First-principles data

As32 Be16 Co1 Ge8 Sn7 [P4̄, no. 81]
functional: DFT (r2SCAN)
net magnetic moment μ: 0.00 Bohr magnetons per atom

Cd1 La2 Rh2 [P4/mbm, no. 127]
functional: DFT (LDA)
net magnetic moment μ: 0.00 Bohr magnetons per atom

Al1 Ga3 P4 [I4̄2m, no. 121], Li_Ga defect
functional: r2SCAN, against HSE06's band edges
min(ET − EV, EC − ET) for the deepest defect level: 0.82 eV

Hf5 O36 Sb1 Sr24 (21̄1̄1) [P3̄, no. 147]
functional: DFT (r2SCAN)
surface energy σ: 0.89 J/m2

V6NiSi [Pm-3]
functional: DFT (r2SCAN)
largest atom-resolved magnetic moment: 0.37 Bohr magnetons
saturation magnetisation μ_0M_s: 0.32 T
magnitude of the spin polarization at the Fermi level: 38 %
energy of the lowest non-ferromagnetic order relative to the ferromagnetic state: 12 meV per magnetic atom

Ag1 Ge2 Te3 [P1̄, no. 2]
functional: r2SCAN+rVV10
crystallographic density Dx: 5.88 g/cm^3
formation energy ΔEcp relative to the most competing phases: 77 meV atom⁻¹
E_coh: 3.11 eV per atom

ScPd2In4 [P4/mmm]
functional: DFT (r2SCAN)
formation energy per atom: -0.58 eV per atom

Ni4 W1 (110) [I4/m, no. 87], non-spin-polarized
functional: DFT (r2SCAN)
surface energy σ: 2.91 J/m2

B1 Co3 (101) [Pnma, no. 62], slab: large
functional: RPBE
energy of sulfur adsorption with the revised Perdew–Burke–Ernzerhof (RPBE) functional: -2.11 eV

Ni4B3 [Pnma], (301) surface, no spin
functional: DFT (r2SCAN)
surface energy σ: 2.49 J/m2

D022 NbGa₃ (001)
functional: DFT (r2SCAN)
surface energy σ: 1.49 J/m2

Mn1 Nb4 S8 (0001) [P6₃/mmc, no. 194]
functional: RPBE
remark: on (0001), next to Mn
activation barrier Ea for CO₂(ads) dissociation calculated with the RPBE functional: 1.69 eV
activation barrier Ea for dissociating gaseous CO₂ on the surface, calculated with the RPBE functional: 1.447 eV
DFT-RPBE energy of side-by-side CO₂ dissociation products: 1.09 eV
RPBE transition-state energy for CO₂ dissociation: 1.45 eV

Mn1 Nb1 Si1 [P6̄2m, no. 189]
functional: DFT (r2SCAN)
formation energy per atom: -0.60 eV per atom

In2Ti5N3 [R-3m], neutral N vacancy, N-rich
functional: DFT (r2SCAN)
E_form: 3.68 eV

Ag1 Ga1 Sn1 Te4 [I4̄, no. 82]
functional: hybrid DFT (HSE06)
computed band gap Eg: 1.22 eV

BeGeAs2 [I-42d], (213) surface
functional: DFT (r2SCAN)
remark: may be polar
surface energy σ: 1.06 J/m2

Be1 O32 Te8 Zn7 [C2, no. 5]
functional: r2SCANh
mean atomic volume: 11.0 Å3/atom

Cr1 Te5 [P1̄, no. 2]
functional: r2SCAN+rVV10
mean atomic volume: 31.0 Å3/atom

Sr2RhZn [P21/m]
functional: DFT (r2SCAN)
incompressibility: 32 GPa

La1 O4 Sr1 [Cm, no. 8]
functional: r2SCAN+rVV10
modulus of rigidity (G): 28 GPa
elastic modulus (E): 75 GPa

Al2 Fe3 Ga1 (101̄0) [P6₃/mmc, no. 194]
functional: DFT (r2SCAN)
surface energy σ: 1.76 J/m2

Au1 Ca2 Zn5 (100) [Cmcm, no. 63]
functional: DFT (r2SCAN)
E_vac − EF: 3.78 eV

Ga3 Pd2 Sr1 [P6/mmm, no. 191]
functional: DFT (r2SCAN)
crystallographic density Dx: 7.58 g/cm^3
formation energy ΔEcp relative to the most competing phases: 61 meV atom⁻¹
E_coh: 3.73 eV per atom
DOS(EF): 0.49 per eV per atom

F5 Sr2 [R3̄m, no. 166]
functional: r2SCAN+rVV10
incompressibility: 76 GPa

La2 Sb4 Zn1 [P4̄m2, no. 115]
functional: DFT (r2SCAN)
modulus of rigidity (G): 31 GPa
elastic modulus (E): 78 GPa

O4 Pa1 Pr1 [I4₁/amd, no. 141]
functional: DFT (r2SCAN)
crystallographic density Dx: 8.71 g/cm^3

SrCaLaSbO6 [P-1]
functional: hybrid DFT (HSE06)
computed band gap Eg: 5.35 eV

CeCo3Cu2 [P6/mmm], (20-21) surface
functional: RPBE
surface energy σ: 1.37 J/m2

C8 N4 P1 Zr12 [P3m1, no. 156], non-spin-polarized
functional: DFT (r2SCAN)
crystallographic density Dx: 6.40 g/cm^3
E_coh: 7.19 eV per atom
DOS(EF): 0.184 per eV per atom

hexagonal Ge2Sb2Te5 [P-3m1]
functional: r2SCAN+rVV10
mean atomic volume: 30.2 Å3/atom

Ga3 Mn1 N20 O56 [P1, no. 1]
functional: r2SCAN+rVV10
crystallographic density Dx: 2.45 g/cm^3
formation energy ΔEcp relative to the most competing phases: 8 meV atom⁻¹
E_coh: 3.81 eV per atom

Cd2TeSe [P-4m2], Ag on Cd's site
functional: r2SCAN+rVV10, against HSE06's band edges
acceptor energy level EA measured from the top of the valence band: 0.21 eV
min(ET − EV, EC − ET) for the deepest defect level: 0.21 eV
defect PL peak position: 1.05 eV
defect capture barrier Eb (classical): 2.83 eV